First-principles data

PBE0-D3(BJ)/SMD//B3LYP-D4 with no outer waters and a literature proton hydration energy run on deprotonation of [Ta(H3SiO4)(OH)4(H2O)] to [TaO(H3SiO4)(OH)3(H2O)]⁻ and H⁺ in aqueous solution, ligand, in any protonation state: silicate (remark: the same calculation in ωB97M-V/SMD missed its lab check; the method's mean absolute error on like measurements is 4.1 log units) finished: pKa at 25 °C = 7.1
optB88-vdW//rev-vdW-DF2 run on Al(CH3)3 adsorbed on the Al-terminated (001) face of θ-CuAl2 after copper preadsorption to 21.9 atoms per nm², surface cell area 1.46 nm² (remark: the same calculation in rev-vdW-DF2 missed its lab check on clean surfaces; the surface itself rearranges; the layer rearranges into a lower form than its reference; an adsorbed state may be short-lived; the layer has a lower arrangement that the search missed; the layer is metastable) finished: adsorption energy (negative if bound) = -1.55 eV, change in adsorption energy from the clean surface (positive if weaker) = -0.52 eV
r2SCAN+rVV10 run on Mn_Hf in free-standing monolayer 1T-HfSe2 (remark: such values missed their lab check) finished: transition level above valence band (0/-1) = 0.51 eV, transition level below conduction band (0/-1) = 0.45 eV, transition level relative to the vacuum level (0/-1) = -5.39 eV, transition level above valence band (-1/-2) = 1.03 eV, transition level below conduction band (-1/-2) = -0.08 eV, transition level relative to the vacuum level (-1/-2) = -4.87 eV
r2SCAN+rVV10 run on (0001)-oriented α-Al2O3 with a hydroxylated surface (15.3 bridging OH sites/nm²), band of the Al-O stretch of OH bonded to two Al and Hf (mixed with the motion of the slab's own bonds; Hf-O stretch of OH bonded to Hf; one mode per cell) at the reacting site after the step O-HfCl3* + H2O → O-HfCl2(OH)* + HCl (earlier: HfCl4 binds at O-H and loses Cl as HCl), cell area 1.4 nm² (remark: not checked against measurements; the product may have lower forms; less sure, as it couples to atoms that were held) finished: infrared intensity (per cell, field normal to the surface) = 0.1 km/mol
DLPNO-CCSD(T)/CBS//B3LYP-D4 plus ωB97M-V/SMD solvation run on the aqueous cleavage of the Si-N bond of SiF3-NH2 (a cluster model of silicon nitride) by acid hydrolysis with H3O⁺, 3 further explicit waters, etchant at 1 mol/L, an alternative to the lowest path found, associative path (remark: this method missed its lab check; rough, as a constrained structure stands in for a saddle; a structure keeps a stray imaginary mode; probably too high, as the hydronium must stay beside the bond; ωB97M-V's Si-N barriers are far below those from measured etch rates) finished: Gibbs energy barrier at 25 °C (largest rise from the reactants or any minimum reached first) = 56.4 kJ/mol
DD-r2SCAN run on diamond cubic Si (Fd-3m, #227), vanadium at an interstitial site, minimum-energy configuration at every charge state finished: relaxation volume (charge +2, Fermi level at the valence band top) = 8.2 Å³, relaxation volume (charge +2, Fermi level at the conduction band bottom) = 2.8 Å³, slope of the formation energy with tensile biaxial strain in the (001) plane (charge +2, Fermi level at the valence band top) = -64 meV/%, slope of the formation energy with tensile strain under uniaxial stress along [110] (charge +2, Fermi level at the valence band top) = -30 meV/%
RPBE ΔSCF on r2SCAN+rVV10 geometries run on O(2×2)/Ru(0001) surface with hcp-site O at 1/4 ML coverage, Si atom (in ClHSi; bonded to H and Cl, and to O and Ru of the surface) of reacted SiH2Cl2 (split into ClHSi (on O and Ru), H (on Ru) and Cl (on Ru)), adsorption density 0.99 nm⁻² (remark: its lab check passed, but had no case like this; other products may be lower) finished: core-level Si 2p3/2 binding energy (from the Fermi level, calibrated to one measured line) = 100.43 eV
r2SCAN+rVV10//rev-vdW-DF2 run on CH3C(O)CHC(CH2)O* ⟶ CH3C(O)CHCCH2* + O* at the Si-terminated (011) facet of PtSi (lattice constants b < a < c) (remark: the same calculation in rev-vdW-DF2 missed its lab check) finished: activation barrier from the adsorbed reactant = 1.38 eV
r2SCAN+rVV10 run on coherently strained Os on Mg(0001), 1 ML finished: work function = 5.35 eV, shortest distance from the first layer to substrate Mg = 2.68 Å, magnitude of the top layer's Hirshfeld spin moment per atom = 1.11 μB, top layer's d-band centre relative to the Fermi level = -0.84 eV
r2SCAN+rVV10 run on BI3-adsorbed α-cristobalite SiO2 (101) surface, 4.9 single silanol groups/nm², adsorbed without dissociation, 0.61/nm² finished: shortest bond from adsorbate B to surface O = 1.52 Å, shortest hydrogen bond (O-H···I, from the surface's H to the acceptor) = 2.71 Å, largest change in B-I bond length on adsorption = 0.149 Å
r2SCAN run on AlCu (C2/m, #12), Mg dopant on an Al site, Al(2d) site, cell angle β = 125° (remark: not checked against measurements) finished: formation energy relative to that of Mg's most stable site (extreme Cu-rich limit, where a native defect costs no energy) = 0.21 eV, formation energy relative to that of Mg's most stable site (extreme Al-rich limit, where a native defect costs no energy) = 0.21 eV, formation energy relative to that of Mg's most stable site (chemical potentials midway between their two extremes) = 0.21 eV
r2SCAN + a Boltzmann size-effect model run on Mg (I4/mmm, #139), single-crystalline, (001) top surface, in-plane current with I ⟂ [100], specularity parameter p = 0 at all surfaces (remark: not checked against measurements; in this method it relaxed into a higher symmetry; the lattice has imaginary phonons at 295 K in one or more functionals) finished: square-wire resistivity at 295 K (5 nm wide) = 18.9 μΩ cm, square-wire resistivity at 295 K (10 nm wide) = 11.1 μΩ cm, square-wire resistivity at 295 K (20 nm wide) = 7.16 μΩ cm
r2SCAN run on La atom dissolved interstitially in amorphous InGaZnO4, charge state q = +3, electron chemical potential at midgap, average over the cells' most stable sites (remark: not checked against measurements; a learned potential made the glass) finished: solution energy (against bulk La) = -8.11 eV, solution energy (against a free La atom) = -12.04 eV
r2SCAN on r2SCAN+rVV10 geometries run on bare, unpassivated (-111) surface of the monoclinic polymorph of HfO2, Cl atom (bonded to Si, and to Hf of the surface; one of 2 alike) of intact adsorbed SiCl4, adsorption density 0.76 nm⁻² (remark: at best metastable, as a reacted form is lower) finished: Bader charge of Cl (ground state) = -0.73 e, Bader charge of Cl (with the core hole, counting its charge) = -0.02 e, adsorbate's gain of Bader electrons with the core hole (which overstates the charge transfer) = 0.17, range of the initial-state Cl 2p3/2 shifts over the like atoms (highest less lowest) = 0.18 eV
PBEsol + Boltzmann transport with a constant relaxation time run on PdBaSi3 (I4mm, #107), structure optimized with r2SCAN (remark: the same calculation in r2SCAN missed its lab check on Hall coefficients for a constant mean free path) finished: ordinary weak-field Hall coefficient at 295 K (negative if electron-like) (field along a) = 2.12 ×10⁻¹⁰ m³/C, ordinary weak-field Hall coefficient at 295 K (negative if electron-like) (field along c) = 3.09 ×10⁻¹⁰ m³/C, ordinary weak-field Hall coefficient at 295 K (negative if electron-like) (averaged over directions) = 2.44 ×10⁻¹⁰ m³/C
r2SCAN on r2SCAN+rVV10 geometries run on clean TiN(100) slab, surface Ti atom (bonded to 5 N, and to O of the adsorbate; 0.2 Å above the adsorbate-free surface's top heavy atom) beside the adsorbed product of the step MoO2Cl2 → MoO2Cl* + Cl*, adsorption density 0.86 nm⁻² (remark: the product may have lower forms) finished: Bader charge of Ti (ground state) = 1.95 e, Bader charge of Ti (with the core hole, counting its charge) = 1.59 e
HSE06 run on monoclinic ZrO2 (P21/c, #14), O self-interstitial, minimum-energy configuration at every charge state (remark: not checked against measurements) finished: lowest principal value of the elastic dipole (positive if it expands the crystal) (charge 0) = 2.5 eV, middle principal value of the elastic dipole (positive if it expands the crystal) (charge 0) = 4.3 eV, highest principal value of the elastic dipole (positive if it expands the crystal) (charge 0) = 5.8 eV
r2SCAN+rVV10 run on H/Ge(111), band of the symmetric As-H stretch of AsH2 bonded to Ge (one mode per cell) at the reacting site after the step AsH3(g) + H* → AsH2* + H2(g) (at a surface Ge atom), cell area 1.2 nm² (remark: the product may have lower forms) finished: harmonic wavenumber = 2148 cm-1, anharmonic wavenumber (Morse estimate) = 2070 cm-1, harmonic wavenumber with D in place of H = 1528 cm-1
r2SCAN + spin-orbit coupling + Boltzmann transport with a constant relaxation time run on hexagonal Laves phase Os2Sc, structure optimized with r2SCAN (remark: the same calculation in r2SCAN missed its lab check on Hall coefficients for a constant mean free path; a component's sign depends on the scattering that is assumed; so anisotropic that a polycrystal's value can lie far from the mean) finished: ordinary weak-field Hall coefficient at 295 K (negative if electron-like) (field along a) = 0.234 ×10⁻¹⁰ m³/C, ordinary weak-field Hall coefficient at 295 K (negative if electron-like) (field along c) = -2.60 ×10⁻¹⁰ m³/C, ordinary weak-field Hall coefficient at 295 K (negative if electron-like) (averaged over directions) = -0.711 ×10⁻¹⁰ m³/C
PBEsol ΔSCF on r2SCAN+rVV10 geometries run on bare Mo(110), C atom (in C4H10Ga; bonded to 2 H, C and Ga, and to Mo of the surface) of reacted GaEt3 (split into C4H10Ga (on Mo) and C2H5 (on Mo)), coverage 0.89 per nm² (remark: not checked against measurements; other products may be lower) finished: core-level C 1s binding-energy shift (relative to C bonded to 2 H, C and Ga in gaseous GaEt3, after adding the adsorbate-free surface's work function) = -1.04 eV
LAK on r2SCAN geometries run on a-InGaZnO4 at a low density of 5.24 g/cm³, O atom (bonded to 1 In, 1 Ga and 1 Zn; 3.05 Å from the defect) at an O vacancy (charge +2; the missing O was bonded to 2 Ga and 1 Zn; nearest metals Zn at 2.3 Å, Ga at 2.5 Å, Ga at 2.7 Å, In at 3.3 Å and Ga at 3.8 Å) (remark: such values missed their lab check; a learned potential made the glass; includes a lasting rearrangement of the glass) finished: quadrupole coupling C_Q of ¹⁷O = 4.70 MHz
HSE06 run on beta-Si3N4, Zr dopant on a Si site, spin state with total moment 1 μB for defect charge -1 and 0 μB for defect charge -2 (remark: such values missed their lab check) finished: emission width at 0 K (hole capture at charge -2) = 0.73 eV
DD-PBE0 on r2SCAN geometries run on additional Sr atom in carbon-doped oxide (SiCOH) with one methyl per Si atom, mean over the most stable site of each cell (remark: not checked against measurements; the glass is a bond-switching model) finished: transition level above valence band (+2/0) = 5.87 eV
HSE06 on r2SCAN geometries run on amorphous In-Ga-Zn oxide (In:Ga:Zn = 1:1:4), Zn atom (bonded to 4 O at 1.92 to 1.97 Å), defect-free, quenched sample 1 (remark: such values missed their lab check; a learned potential made the glass) finished: quadrupole coupling C_Q of ⁶⁷Zn = 15.2 MHz
LC-ωPBE-D3(BJ)/SMD//B3LYP-D4 run on aqueous oxidation of the Si-As bond of SiH2(OH)-AsH2 (a cluster model of arsenic-doped silicon) by peracetic acid, extra explicit H2O: 3, etchant: 1 mol/L, reaction type: multistep oxidation (remark: this method missed its lab check) finished: Gibbs energy of the product complex relative to the separated reactants (25 °C) = -371.2 kJ/mol
LAK on r2SCAN geometries run on amorphous Ga2O3, O atom (bonded to 3 Ga; 3.81 Å from the defect) at an O vacancy (charge +2; the missing O was bonded to 3 Ga; nearest metals Ga at 2.1 Å, Ga at 2.4 Å, Ga at 3.0 Å, Ga at 3.2 Å and Ga at 3.5 Å) (remark: such values missed their lab check; a learned potential made the glass; the structure isn't a minimum in HSE06; includes a lasting rearrangement of the glass) finished: quadrupole coupling C_Q of ¹⁷O = 5.77 MHz
r2SCAN run on Ir (Fm-3m, #225), [210] tensile deformation with full transverse and shear relaxation (remark: past the first instability in r2SCAN) finished: shortest Ir-Ir distance (among the unstrained crystal's neighbours, at the highest stress) = 2.69 Å, longest Ir-Ir distance (among the unstrained crystal's neighbours, at the highest stress) = 2.97 Å
transition-state theory on rev-vdW-DF2//r2SCAN+rVV10 run on clean GaAs(110), reaction Si (adatom) + Ga (top layer) → Si (top layer) + Ga (adatom) (an adatom's exchange into the top layer), 1.35 nm² cell (remark: not checked against measurements) finished: log10 of the rate constant of crossing the barrier in s⁻¹ (400 °C) = 8.8, log10 of the rate constant of crossing the barrier in s⁻¹ (550 °C) = 9.6, log10 of the rate constant of crossing the barrier in s⁻¹ (700 °C) = 10.1
harmonic transition-state theory on RPBE//rev-vdW-DF2 run on cyclo[C(CH2CH3)(SiCl2)CHCHCHCH]* → cyclo[C(CH2CH3)(SiCl)CHCHCHCH]* + Cl* on Ni/Si-terminated NiSi(111) (remark: the surface itself rearranges; the saddle has no imaginary mode on a rigid slab; the barrier may be too low, as DFT didn't follow the whole path) finished: log10 of the backward rate constant in s⁻¹ (300 °C, per site at unit coverages) = 5.8
r2SCAN+rVV10 run on Au single atom on free-standing 1L h-BN with a four-atom vacancy cluster (one N plus three neighbours) terminated by 6 H, one per rim atom (remark: not checked against measurements) finished: barrier to pass through the sheet from where it lands = 1.16 eV
ωB97M-V//ωB97X-D3(BJ) run on gas-phase elimination of an atomic hydrogen anion from GeHCl2⁻ to leave GeCl2 (remark: not checked against measurements) finished: dissociation energy at 0 K = 3.52 eV
HSE06 on r2SCAN geometries run on bulk ZnO (P63mc) in which bromine occupies 2.78% of the oxygen positions (impurity density 1.2×10²¹ cm⁻³), neutral dopants in a periodic supercell, undoped r2SCAN lattice parameters, without SOC (remark: not checked against measurements) finished: band velocity relative to the undoped band's (corrected for the array's band folding, at the Fermi surface) = 1.03, spectral weight kept by the unfolded band (at the Fermi surface) = 96 %, share of the band on Br (at the Fermi surface) = 1.2 %, share of the band on the replaced atom before doping (at the Fermi surface) = 1.5 %